First-principles data

Compound; Space group; System; Functional; Remark; Result
Ir5Fe4V4(100) surface; I4/m; 9.4 Å film; r2SCAN; doubtful; "density of states within about 0.2 eV of the Fermi level 0.847 states/eV per atom; spin polarisation near the Fermi level -24.83 %; largest spin moment on one atom 3.011 μB"
Hf2CoN2; I4/mmm; -; rMS-RPBEl; -; density of states within about 0.2 eV of the Fermi level 0.369 states/eV per atom
Ga2Cu4LaCa2; C2/m; -; PBEsol; -; density of states within about 0.2 eV of the Fermi level 0.615 states/eV per atom
Nb2CoSi2; C2/m; (010) surface, 7.3 Å film; r²SCAN+rVV10; -; density of states within about 0.2 eV of the Fermi level 0.796 states/eV per atom
Sn2Au2CuAg(001) surface; Immm; 6.8 Å film; LDA; doubtful; density of states within about 0.2 eV of the Fermi level 0.410 states/eV per atom
CuRh2Mo; I4/mmm; -; BEEF-vdW; -; "density of states within about 0.2 eV of the Fermi level 0.592 states/eV per atom; mean Fermi velocity 4.657 10⁵ m/s"
americium oxychloride(101) surface; P4/nmm; 6.8 Å film; PBEsol; doubtful; "density of states within about 0.2 eV of the Fermi level 1.227 states/eV per atom; spin polarisation near the Fermi level 100 %"
In2Pt(311) surface; Fm-3m; 9.6 Å film; N12; -; density of states within about 0.2 eV of the Fermi level 0.543 states/eV per atom
MgHf2Zr; P4mm; (110) surface, 6.6 Å film; HSE06; -; density of states within about 0.2 eV of the Fermi level 0.844 states/eV per atom
Mo3W2V3(100) surface; Immm; 7.7 Å film; vdW-DF3-opt2; -; density of states within about 0.2 eV of the Fermi level 0.920 states/eV per atom
Ir2Si(010) surface; Pnma; 4.0 Å film; TM; -; density of states within about 0.2 eV of the Fermi level 1.027 states/eV per atom
CuPt2Hf; -; (100)-oriented slab, about 8 Å thick ({110} on the underlying tetragonal axes), with Li for the outermost Cu; r2SCAN; -; density of states within about 0.2 eV of the Fermi level 0.708 states/eV per atom